When a Zn atom (bonded to 4 O; 3.83 Å from the defect) at an O vacancy (charge 0; the missing O was bonded to 2 Ga and 1 Zn; nearest metals Ga at 1.5 Å, Ga at 1.6 Å, Zn at 2.0 Å, Zn at 2.7 Å and Zn at 3.6 Å) in amorphous ternary oxide containing gallium and zinc in a mole ratio of 1 to 2 is calculated with LAK on r2SCAN geometries (remark: such values missed their lab check; a learned potential made the glass), the ⁶⁷Zn quadrupolar coupling constant C_Q is -22.4 MHz.
When a Zn atom (bonded to 5 O at 1.97 to 2.33 Å) in amorphous phase of In-Ga-Zn-O with 1:2:1 cation stoichiometry (defect-free, melt-quenched sample 3) is calculated with LAK on r2SCAN geometries (remark: such values missed their lab check; a learned potential made the glass), the ⁶⁷Zn quadrupolar coupling constant C_Q is 23.7 MHz.